Calculated properties

alpha-aluminum oxide (space group R-3c, #167), zirconium–calcium defect pair (Zr_Al–Ca_Al), charge +2, spin 1, about C1 symmetry, nucleus: Ca with 6 O at 2.06 to 2.37 Å, part of the defect, 4.08 Å from the atom with the most spin by DD-PBE0 on HSE06 geometries -> quadrupole coupling eQVzz/h of ⁴³Ca 4.64 MHz, net spin on the atom (in its Voronoi cell) 0.029 electrons
initially bare Rh(111), after adsorbing 16.1 Br per nm², 0.75 nm² cell by r2SCAN+rVV10 (remark: a rebuilt layer, which a real surface needn't reach; r2SCAN+rVV10's magnetism here may be an artefact) -> mean Bader charge before the modification (surface Rh bonded to 1 Br of the added atoms) -0.05 e, mean Bader charge after the modification (surface Rh bonded to 1 Br of the added atoms) 0.11 e, mean length of the intact back bonds to Rh before the modification (surface Rh bonded to 1 Br of the added atoms) 2.667 Å, mean length of the intact back bonds to Rh after the modification (surface Rh bonded to 1 Br of the added atoms) 2.664 Å
hydroxylated bixbyite In2O3(111) with 3.4 bridging OH/nm², reaction O-H* + (O)2InMe* → (O)3In* + CH4 (later ligand exchange; following O-H* + InMe3 → O-InMe2* + CH4 and then O-H* + O-InMe2* → (O)2InMe* + CH4; the grafted In is bonded to three O of the surface), 1.78 nm² surface cell by r2SCAN+rVV10 (remark: charge probably enters the slab's conduction band, so it's sensitive to the k-mesh and method; may be largely strain) -> length of the new In-O bond in the product 1.92 Å
2H-MoS2 (P63/mmc) with N on 1.56% of the S sites (5.8×10²⁰ cm⁻³), bulk layered crystal, periodic array of neutral dopants, at the undoped r2SCAN+rVV10 lattice, no spin-orbit coupling by r2SCAN on r2SCAN+rVV10 geometries (remark: not checked against measurements; the mass is rough, as the band is strongly mixed) -> band velocity relative to the undoped band's (corrected for the array's band folding, at the Fermi surface) 0.82
diamond cubic silicon, sulfur–arsenic defect pair (S_Si–As_Si), net charge 0, electron spin 1/2, roughly Cs local symmetry by DD-PBE0 on HSE06 geometries (remark: the cell is far too small for this state) -> net spin on all the As atoms 0.01 electrons, net spin on all the S atoms 0.03 electrons, net spin on all the Si atoms 0.96 electrons
(001)-oriented monoclinic HfO2 after surface hydroxylation (7.6 × 10¹⁴ OH/cm² in bridging sites), surface Hf atom (bonded to 6 O, and to F of the adsorbate; 1.1 Å below the adsorbate-free surface's top heavy atom) beside reacted hexafluorobutadiene (turned into C4HF6 (with H from the slab, on Hf and O)), coverage 0.95 × 10¹⁴ cm⁻² by HSE06 ΔSCF on r2SCAN+rVV10 geometries (remark: its lab check passed, but had no case like this; its calibration, in a metal, may not carry over; other products may be lower; less sure for a transition metal in a compound) -> core-level Hf 4f7/2 binding energy (from the vacuum level of the adsorbate-free surface, calibrated to one measured line) 21.21 eV
amorphous Ga2O3, nearest metal to an H on metal at interstitial H (charge -1) by r2SCAN ΔSCF (remark: not checked against measurements; a learned potential made the glass; without the cell's charged background, about 0.2 eV higher per unit of positive charge; some sites aren't minima in HSE06; some sites include a lasting rearrangement of the glass; most sites probably have a lower form) -> core-level Ga 2p binding-energy shift (relative to its element's mean in the defect-free film, mean over 33 sites where that is Ga) -0.39 eV, core-level Ga 2p binding-energy shift (relative to its element's mean in the defect-free film, lowest of 33 sites where that is Ga) -0.88 eV, core-level Ga 2p binding-energy shift (relative to its element's mean in the defect-free film, highest of 33 sites where that is Ga) 0.12 eV, core-level Ga 2p binding-energy shift (relative to its element's mean in the defect-free film, mean over the 18 sites where it's bonded to 3 O and 1 H) -0.30 eV, core-level Ga 2p binding-energy shift (relative to its element's mean in the defect-free film, mean over the 12 sites where it's bonded to 4 O and 1 H) -0.47 eV, core-level Ga 2p binding-energy shift (relative to its element's mean in the defect-free film, mean over the 3 sites where it's bonded to 5 O and 1 H) -0.53 eV
Cu_Ga near the a-Al2O3/a-InGa3Zn2O8 interface, at a depth of 0.4 Å in amorphous InGa3Zn2O8 from interface 1, 4-fold coordinated by O by DFT-HSE06 (remark: one site in one model; shallow levels aren't counted; includes a wider rearrangement of the stack; a broken-symmetry spin state; its depth differs with its charge) -> stable charge with the Fermi level at the VBM of amorphous InGa3Zn2O8 4 e, stable charge with the Fermi level at the CBM of amorphous InGa3Zn2O8 -2 e
monoclinic zirconium dioxide (space group P2_1/c, #14), tensile loading ∥ [100], lateral and shear stresses relaxed, baddeleyite structure, a < b < c, monoclinic angle β = 99° by DFT-r2SCAN -> strain energy (at 11.2% tensile strain) 102.3 meV/atom, strain energy (at 11.9% tensile strain) 113.2 meV/atom, strain energy (at 12.2% tensile strain) 118.7 meV/atom
the reaction SiH* → H* + Si* on Ir(100) by rev-vdW-DF2 (remark: not checked against measurements) -> reaction energy (each species adsorbed separately) -0.14 eV
rock-salt magnesium oxide, vacancy–titanium defect pair (V_O–Ti_Mg), charge 0, spin 1, about C4v symmetry, nucleus: O with 6 Mg at 2.10 to 2.11 Å, 4.59 Å from the atom with the most spin, mean of 4 alike by r2SCAN on HSE06 geometries -> quadrupole coupling eQVzz/h of ¹⁷O -0.16 MHz, net spin on the atom (in its Voronoi cell) -0.004 electrons
α-cristobalite SiO2(101) with 4.9 single silanols per nm², reaction In-O-H* + SiCl4 → In-O-SiCl3* + HCl (next cycle's ligand exchange; following O-H* + InMe3 → O-InMe2* + CH4 and then O-InMe2* + H2O → O-InMe(OH)* + CH4 and then O-InMe(OH)* + H2O → O-In(OH)2* + CH4; the grafted In is bonded to one O and one OH of the surface), 1.63 nm² cell by r2SCAN+rVV10 (remark: the starting surface has a lower form) -> highest occupied level of the slab (before the step, relative to vacuum) -7.62 eV, lowest unoccupied level of the slab (before the step, relative to vacuum) -2.60 eV